Within DFT-PBE, Ti3Cu2Si3 (space group Cmcm) is found to have a total magnetic moment per atom of 0.00 μB per atom. Within r²SCAN+rVV10, KHg(CN)3 (space group No. 4) is found to have a total magnetic moment per atom of 0.00 μB per atom. Within r²SCAN+rVV10, RbKSe (space group No. 216) is found to have a total magnetic moment per atom of 0.00 μB per atom. Within r²SCAN+rVV10, K3FeO4 (potassium ferrate(V)) (space group No. 121) is found to have a total magnetic moment per atom of 0.00 μB per atom.